Calculated properties

r2SCAN meta-GGA gives a neutral cobalt-on-aluminum antisite defect (next to 6 Al, 4 Co and 4 Ir) in Al3CuCoIr (P4mm) (calculated in a cell of 24 atoms) (remark: doubtful) a total spin magnetic moment of the cell of 5.461 μB. GGA-PBE predicts that a titanium atom occupying a lutetium lattice site in ScLuB2O6 (R-3) (1 out of 4) has a total spin magnetic moment of the cell of 0.999 μB and a maximum spin magnetic moment on a single atom of 0.886 μB. GGA-PBE predicts that a neutral mercury monovacancy in HgCdAsI (R3m) (calculated in a cell of 28 atoms) (remark: doubtful: the moment doesn't fit the electron count, so bands are partly filled on this k-mesh) has a total spin magnetic moment of the cell of 0.999 μB and a maximum spin magnetic moment on a single atom of 0.392 μB. GGA-PBEsol gives a neutral Zn vacancy (site 4 of 4) in Zn4S3Se (P3m1) (32-atom cell) (remark: doubtful: the moment doesn't fit the electron count, so bands are partly filled on this k-mesh) a total spin magnetic moment of the cell of 0.802 μB and a maximum spin magnetic moment on a single atom of 0.119 μB. r2SCAN meta-GGA gives Sb substituting for Ge in Ge3N4 (I-43d) (1 in 12) a total spin magnetic moment of the cell of 0.926 μB and a maximum spin magnetic moment on a single atom of 0.142 μB. GGA-PBE predicts that a zinc atom occupying an aluminum lattice site in AlInScN3 (Cc) (1 out of 6) has a total spin magnetic moment of the cell of 1 μB and a maximum spin magnetic moment on a single atom of 0.247 μB. r2SCAN meta-GGA gives a silicon atom occupying a nitrogen lattice site (site 7 of 8) in In2Sc5YN8 (R3m) (1 out of 24) a total spin magnetic moment of the cell of 1 μB and a maximum spin magnetic moment on a single atom of 0.180 μB. GGA-PBEsol predicts that a sulfur atom occupying a chlorine lattice site in Zn2KBO3Cl2 (R32) (1 out of 8) has a total spin magnetic moment of the cell of 1.001 μB and a maximum spin magnetic moment on a single atom of 0.478 μB. GGA-PBEsol gives a neutral cobalt monovacancy (site 1 of 2) in Co8Nb3Ti (P-4m2) (calculated in a cell of 24 atoms) (remark: doubtful) a total spin magnetic moment of the cell of 0.453 μB and a maximum spin magnetic moment on a single atom of 0.074 μB. PBE+D3 gives a silicon atom occupying an antimony lattice site (3-fold site) in a sheet of Bi2Sb2SeTe2S3 (x_Si = 25%) a total spin magnetic moment of the cell of 1 μB and a maximum spin magnetic moment on a single atom of 0.169 μB. GGA-PBE predicts that a neutral Mg-on-Al antisite in AlGaMgO4 (R3m) (28-atom cell) has a total spin magnetic moment of the cell of 0.955 μB and a maximum spin magnetic moment on a single atom of 0.073 μB. r²SCAN+rVV10 gives a neutral S vacancy in CoC2N2S2 (C2/m) (28-atom cell) a total spin magnetic moment of the cell of 4 μB and a maximum spin magnetic moment on a single atom of 0.887 μB. DFT-LDA gives a zirconium atom occupying a vanadium lattice site in t-lanthanum orthovanadate (1 out of 6) (remark: doubtful) a total spin magnetic moment of the cell of 1 μB. GGA-PBEsol predicts that a neutral indium monovacancy in AlGaIn2O6 (P-6m2) (calculated in a cell of 30 atoms) has a total spin magnetic moment of the cell of 3.001 μB and a maximum spin magnetic moment on a single atom of 0.299 μB. r²SCAN+D3(BJ) predicts that a neutral H interstitial in GaAl2N3 (Cm) (24-atom cell) has a total spin magnetic moment of the cell of 0.958 μB and a maximum spin magnetic moment on a single atom of 0.248 μB. DFT-LDA predicts that a fluorine atom occupying an oxygen lattice site in titanium(IV) oxide (P3_121) (1 out of 18) has a total spin magnetic moment of the cell of 0.924 μB and a maximum spin magnetic moment on a single atom of 0.222 μB. PBE+D3(BJ) gives a lead atom occupying an indium lattice site (site 1 of 2) in Ga2In2SSe3 (P3m1) (x_Pb = 25%) (remark: doubtful) a total spin magnetic moment of the cell of 0.219 μB and a maximum spin magnetic moment on a single atom of 0.042 μB. vdW-DF-cx gives an arsenic atom occupying a selenium lattice site (site 1 of 3) in Cd4SSe3 (Cm) (1 out of 12) (remark: doubtful: the moment doesn't fit the electron count, so bands are partly filled on this k-mesh) a total spin magnetic moment of the cell of 0.556 μB and a maximum spin magnetic moment on a single atom of 0.227 μB. GGA-PBEsol predicts that a neutral magnesium monovacancy (site 2 of 3) in ZnMgO2 (Cm) (calculated in a cell of 36 atoms) has a total spin magnetic moment of the cell of 2 μB and a maximum spin magnetic moment on a single atom of 0.250 μB. GGA-PBE gives a lead atom occupying an aluminum lattice site in AlGaO3 (R32) (1 out of 8) a total spin magnetic moment of the cell of 0.926 μB and a maximum spin magnetic moment on a single atom of 0.238 μB. r2SCAN meta-GGA gives a thallium atom occupying a cadmium lattice site (next to 3 S and 1 Te) in ZnMgCd2S3Te (Pm) (1 out of 8) a total spin magnetic moment of the cell of 0.998 μB and a maximum spin magnetic moment on a single atom of 0.165 μB. GGA-PBE predicts that an aluminum atom occupying a molybdenum lattice site in MoWTe4 (P-6m2) (1 out of 4) has a total spin magnetic moment of the cell of 0.997 μB and a maximum spin magnetic moment on a single atom of 0.283 μB. TASK predicts that an antimony atom occupying a tellurium lattice site in RuTiTe (F-43m) (1 out of 8) (remark: doubtful: the moment doesn't fit the electron count, so bands are partly filled on this k-mesh) has a total spin magnetic moment of the cell of 0.775 μB and a maximum spin magnetic moment on a single atom of 0.162 μB. r2SCAN meta-GGA predicts that a neutral zinc monovacancy in indium gallium zinc oxide (R3m) (calculated in a cell of 28 atoms) has a total spin magnetic moment of the cell of 2 μB and a maximum spin magnetic moment on a single atom of 0.447 μB.